| crystal | system | functional | remark | (+2/+1) charge transition level above the VBM of 4H-SiC [eV] | +2/+1 ionization level below the CBM of 4H-SiC [eV] | +2/+1 CTL referenced to the VBM of amorphous SiO2 [eV] | Ec − E(+2/+1), amorphous SiO2 [eV] | (+1/0) charge transition level above the VBM of 4H-SiC [eV] | +1/0 ionization level below the CBM of 4H-SiC [eV] |
|---|---|---|---|---|---|---|---|---|---|
| interstitial C near the interface of SiO2 on the polar faces of 4H-SiC (model 3) | 0.9 Å into the amorphous SiO2 from interface 1, the Si face, (0001), of 4H-SiC against SiO2, bonded to 1 C + 1 H at charge +2, bonded to 1 C + 1 H + 1 Si at charge -2 | HSE | one site in one model; the defect moves or rebonds away from this site; this method missed its lab check | 0.41 | 2.72 | 2.96 | 4.51 | 0.99 | 2.15 |